First-principles data

Q: What does LC-ωPBE-D3(BJ)/SMD//B3LYP-D4 give for the aqueous cleavage of the Si-O bond of Si(OH)2-O in the ring Si(OH)2O(Si(OH)2O)3 (a cluster model of SiO2) by H3PO4 (3 further explicit waters, etchant at 1 mol/L, associative path) (remark: this method missed its lab check; the change with temperature is unreliable)?
A: The log10 of the Eyring rate per bond in s⁻¹ (80 °C, 1 mol/L of etchant) is 2.5 and the log10 of the Eyring rate per bond in s⁻¹ (160 °C, 1 mol/L of etchant) is 2.2.

Task: estimate the GGA-PBEsol result for the band of the twist of CH2 bonded to C and N (one mode per cell) at the reacting site after the step Si-H* + Hf(NEtMe)4 → Si-NEtMe* + HfH(NEtMe)3 on Si(100)-(2×1) with the dangling bond of each dimer atom saturated by H (in-plane cell area of 1.2 nm²) (remark: not checked against measurements; the product may have lower forms).
Answer: infrared intensity (per cell, field normal to the surface) 1.3 km/mol

Task: estimate the HSE result for Mo on a lattice site (Mo_Ge) in Ge.
Answer: distance from the Mo atom to its nearest neighbour, Ge (charge 0) 2.48 Å, displacement of the Mo atom from the lattice site (charge 0) 0.16 Å, distance from the Mo atom to its nearest neighbour, Ge (charge -1) 2.43 Å and displacement of the Mo atom from the lattice site (charge -1) 0.10 Å

Q: What does DD-PBE0 on HSE06 geometries give for the H-O pair (H_i–O_i) in α-quartz SiO2 (charge 0, spin 1/2, about C1 symmetry, nucleus: Si with 4 O at 1.60 to 1.64 Å, 2.68 Å from the atom with the most spin)?
A: The net spin on the atom (in its Voronoi cell) is -0.005 electrons.

Task: estimate the ωB97M-V//ωB97X-D3(BJ) result for the dissociation of AgO⁻ into Ag and O⁻ in the gas phase (remark: not checked against measurements; may be wrong, to judge by measurements).
Answer: dissociation energy at 0 K 1.80 eV

Q: What does B2GP-PLYP-D3(BJ)//ωB97X-D3(BJ) give for gaseous SiCl3(NEt2) (name: trichloro(diethylamino)silane) (remark: not checked against measurements)?
A: The vertical ionization energy is 8.89 eV, the adiabatic ionization energy is 8.36 eV, the adiabatic electron affinity is 0.14 eV and the anion vertical detachment energy is 2.29 eV.

Q: What does r2SCAN-D4//ωB97X-D3(BJ) give for the gas-phase DEA channel GeH2(NH2)2 + e⁻ → GeH2(NH2)⁻ + NH2 (remark: not checked against measurements)?
A: The thermochemical threshold energy at 0 K is 2.03 eV.

Q: What does transition-state theory on ωB97M-V//PBE0-D3(BJ) give for the gas-phase reaction Mg(dmap)2 + H2O → Mg(OH)(dmap) + Hdmap (dmap: 1-dimethylamino-2-propoxo) (remark: not checked against measurements; the saddle lies below the separated products; the reactants first form a complex; the barrier from the reactants' complex may be much higher)?
A: The log10 of the rate per molecule in s⁻¹ under 100 Pa of the co-reactant (200 °C) is 2.5, the log10 of the rate per molecule in s⁻¹ under 100 Pa of the co-reactant (300 °C) is 3.9 and the log10 of the rate per molecule in s⁻¹ under 100 Pa of the co-reactant (400 °C) is 4.8.

Task: estimate the RPBE ΔSCF on r2SCAN+rVV10 geometries result for a C atom (in C2H6N; bonded to 3 H and N; one of 2 alike) of the adsorbed product of the step SiMe3(NMe2) → SiMe3* + NMe2* on pristine aluminum (111) substrate (surface coverage 0.91 nm⁻²) (remark: its lab check passed, but had no case like this; the product may have lower forms).
Answer: core-level C 1s binding energy (from the Fermi level, calibrated to one measured line) 285.29 eV

Task: estimate the r2SCAN-D4/SMD//B3LYP-D4 result for the aqueous oxidation of the Si-Si bond of SiH-Si at a corner of a ten-atom cage cut from silicon and capped with H, as on a (111) face (a cluster model of silicon) by H2O2 (etchant conc. 1 M, single-step oxidation, 3 added explicit H₂O) (remark: this method missed its lab check).
Answer: Gibbs energy barrier at 25 °C (largest rise from the reactants or any minimum reached first) 95.1 kJ/mol and log10 of the Eyring rate per bond in s⁻¹ (25 °C, 1 mol/L of etchant) -3.9

Task: estimate the ωB97M-V//ωB97X-D3(BJ) result for the EI fragmentation pathway AsO + e⁻ → As⁺ + O + 2e⁻ (gas phase) (remark: not checked against measurements; an atom's spin-orbit lowering may be too small).
Answer: thermochemical threshold energy at 0 K 14.47 eV

Q: What does HSE give for the nitrogen-on-oxygen substitutional defect in InGaZnO4 (amorphous, low density, 5.53 g/cm³) (on O site, pre-defect bond distances 1.90 Å to Ga and 2.25/2.25/2.32 Å to In) (remark: a learned potential made the glass; not checked against measurements, and a related check on crystals missed; a single hole may be bound too weakly; one site in one model)?
A: The effective correlation energy U is -0.23 eV.

Q: What does ωB97X-D3(BJ) give for the gas-phase addition of SiH4 to RuO4 to form RuH(O)3(SiH3O) (remark: a species has a lower, rearranged form)?
A: The Si-H distance (broken bond, in the product) is 4.26 Å, the Si-H Mayer bond order (broken bond, in the product) is 0.00, the Ru-H distance (new bond in the product) is 1.58 Å, the Ru-H Mayer bond order (new bond in the product) is 0.83, the Si-O distance (new bond in the product) is 1.67 Å and the Si-O Mayer bond order (new bond in the product) is 1.00.

Task: estimate the r2SCAN+rVV10 result for a free-standing (110) film of 16 cation layers cut from zinc blende (F-43m) AlN (indexed with a = 4.4 Å, b = 4.4 Å, c = 4.4 Å, no adsorbates) (remark: the same calculation in HSE06 missed its lab check; the k-mesh can miss a band edge).
Answer: ionisation energy (from the bulk band edge, mean of both faces) 6.44 eV

Task: estimate the B2GP-PLYP-D3(BJ)//ωB97X-D3(BJ) result for the gas-phase ion-pair formation e⁻ + In(MeCp)Me → In(MeCp)⁺ + CH3⁻ + e⁻ (remark: not checked against measurements; a structure keeps a stray imaginary mode).
Answer: thermochemical threshold energy at 0 K 7.66 eV

Q: What does r2SCAN+rVV10 give for polar orthorhombic (Pca21) HfO2 with Al on 6.25% of the cation sites and Nb on 6.25% of the cation sites (zero stress, one Hf28Al2Nb2O64 SQS supercell, coherent switching path through the t-phase) (remark: this method missed its lab check; the tetragonal structure is distorted; real films switch at far lower fields)?
A: The intrinsic coercive field from the path's steepest slope (forward) is 11.9 MV/cm and the intrinsic coercive field from the path's steepest slope (backward) is 12.6 MV/cm.

Task: estimate the a collision-limit estimate on PBE0-D3(BJ) result for the gas-phase reaction Co(acac)(C2H4)2 → Co(acac)(C2H4) + C2H4 (acac: acetylacetonato) (remark: not checked against measurements; a ground state's spin is unsure).
Answer: log10 of an upper bound on the high-pressure rate constant in s⁻¹ (200 °C) 12.5

Q: What does r2SCAN with HSE06 band edges give for Ti on Zr's site in monoclinic ZrO2 [P21/c] (remark: this method missed its lab check on levels)?
A: The zero phonon line (hole capture at charge -1) is 4.03 eV, the relaxation energy (hole capture at charge -1) is 0.86 eV, the mean phonon energy (hole capture at charge -1) is 74 meV, the lower bound on the Huang Rhys factor (hole capture at charge -1) is 11.6, the classical barrier to nonradiative capture (hole capture at charge -1) is 2.94 eV and the emission width at 300 K (hole capture at charge -1) is 0.63 eV.

Task: estimate the rev-vdW-DF2 result for Al(N(CH3)2)(C2H5)2(ads) on Al3Sc(111) terminated by a mixed Al/Sc layer.
Answer: longest C-C bond length within the adsorbate 1.54 Å, Al-N bond length within the adsorbate 1.98 Å and C-N bond length within the adsorbate 1.48 Å

Task: estimate the B2GP-PLYP-D3(BJ)//ωB97X-D3(BJ) result for gaseous CrO2Br (name: bromodioxochromium) (remark: not checked against measurements).
Answer: anion vertical detachment energy 2.89 eV

Q: What does ωB97M-V/SMD//B3LYP-D4 give for HF2⁻-mediated Sc–O bond scission in the Sc2O3 model cluster Sc(OH)2(H2O)-OSc(OH)2(H2O) in water (plus 3 explicit H2O, etchant conc. 1 M, route beginning with attachment of the incoming group to the metal) (remark: this method missed its lab check; includes the metal's uptake of water; the metal may hold too few waters; forms with a further bridge, which can be much lower, were left out)?
A: The electronic energy of the third intermediate relative to the separated reactants (with the bond whole and a new group other than water on the metal) is -206.6 kJ/mol, the electronic energy of the fourth transition state relative to the separated reactants (Sc-O breaks) is -189.6 kJ/mol and the electronic energy of the product complex relative to the separated reactants is -201.2 kJ/mol.

Task: estimate the HSE result for a vacancy on C's site in 3C-SiC [F-43m] (charge +2) (remark: from a small supercell, whose images affect the defect strongly; a lower structure may have been missed; this charge state may not be the stable one).
Answer: distance from the vacant site to Si (the 4 nearest Si) 2.00 Å

Q: What does ωB97X-D3(BJ) give for gaseous ZrCl2(OH)⁺ (singlet, cation of: dichloro(hydroxo)zirconium)?
A: The Zr-Cl distance (center to ligand) is 2.266 Å, the Zr-O distance is 1.843 Å, the Cl-Zr-Cl angle is 111 degrees and the Cl-Zr-O angle is 111 degrees.

Task: estimate the HSE result for N on O's site in alpha-Al2O3 [R-3c] (charge +2, spin 1/2, about C1 symmetry).
Answer: net spin on all the Al atoms 0.03 electrons, net spin on all the N atoms 0.73 electrons and net spin on all the O atoms 0.24 electrons

Task: estimate the DFT-LDA result for Ti-substituted Pbca ZrO2 (antipolar orthorhombic), Ti/(all cations) = 6.25% (on a (111) polar-phase template at -1% epitaxial strain, in its own energetically favored orientation, one Zr30Ti2O64 quasirandom configuration) (remark: not checked against measurements).
Answer: shortest edge of the pseudocubic cell 4.955 Å, middle edge of the pseudocubic cell 4.999 Å and longest edge of the pseudocubic cell 5.177 Å

Q: What does r²SCAN give for a Zn atom (bonded to 4 O; 3.83 Å from the defect) at an O vacancy holding one H (charge -1; as H on metal; the missing O was bonded to 2 In and 2 Zn; nearest metals Zn at 1.6 Å, In at 1.9 Å, Zn at 2.3 Å, In at 2.8 Å and Zn at 3.5 Å) in amorphous In-Ga-Zn oxide (In:Ga:Zn = 1:1:2) (remark: such values missed their lab check; a learned potential made the glass; metals trap two of the electrons, and in HSE06 such forms are almost never as stable as charge +1)?
A: The quadrupole coupling C_Q of ⁶⁷Zn is -13.0 MHz and the field-gradient asymmetry η is 0.89.

Q: What does r2SCAN+rVV10 give for o-HfO2 (Pca2₁, polar) with 3.12% of O sites vacant and uncompensated (lattice-matched to the (001) plane of the polar phase at 0% biaxial strain, in its own lowest-energy orientation, Hf32O62 supercell)?
A: The effective coordination number of Hf is 6.6, the mean bond length of Hf is 2.129 Å, the effective coordination number of O is 3.4 and the mean bond length of O is 2.128 Å.

Q: What does r²SCAN give for an In atom (bonded to 7 O at 2.11 to 2.47 Å) in amorphous phase of In-Ga-Zn-O with 2:2:1 cation stoichiometry (quenched sample no. 2, free of defects) (remark: such values missed their lab check, which had only other elements; a learned potential made the glass)?
A: The quadrupole coupling C_Q of ¹¹⁵In is 209 MHz and the field-gradient asymmetry η is 0.82.

Q: What does r2SCAN+rVV10 give for the band of the rock of CH3 bonded to Si (mixed with the motion of the slab's own bonds; the higher in wavenumber of 2 such; 3 modes per cell) at the reacting site after the step C-H* + SiMe3(NMe2) → C-SiMe3* + HNMe2 on hydrogen-terminated diamond (111) surface with one H on each surface C (in-plane cell area of 0.9 nm²) (remark: the product may have lower forms; less sure, as it couples to atoms that were held)?
A: The share of the named motion in the band is 67 %.

Task: estimate the harmonic transition-state theory on rev-vdW-DF2 result for the surface reaction CH3CH2C(C)O_ads → CH3CHC(C)O_ads + H_ads on single-crystal Mo(321) (remark: this method missed its lab check on barriers).
Answer: log10 of the forward rate constant in s⁻¹ (200 °C) 8.5, log10 of the forward rate constant in s⁻¹ (300 °C) 9.3, log10 of the forward rate constant in s⁻¹ (400 °C) 9.8 and log10 of the backward rate constant in s⁻¹ (300 °C, per site at unit coverages) 6.5

Q: What does r²SCAN give for self-diffusion in bulk Ru (remark: this method missed its lab check)?
A: The formation energy of the Ru vacancy is 2.89 eV and the formation energy of the Ru self-interstitial is 8.69 eV.

Q: What does r2SCAN with HSE06 band edges give for a H-on-N substitution (H_N) in ordered Ga0.125Al0.875N [Cm] (ordered alloy, site 4b, coordination 3 Al + 1 Ga, mean host bond length 1.90 Å, optimal growth conditions for incorporation on this site, μ(H) = -0.71 eV and μ(N) = -1.3 eV with respect to the elements) (remark: not checked against measurements)?
A: The formation energy with Fermi level at valence band top (charge +2) is -0.95 eV, the formation energy with Fermi level at valence band top (charge +1) is 2.05 eV, the formation energy with Fermi level at valence band top (charge 0) is 4.94 eV, the formation energy with Fermi level at valence band top (charge -1) is 9.41 eV, the formation energy with Fermi level at valence band top (charge -2) is 14.60 eV and the formation energy with Fermi level in mid gap is 4.28 eV.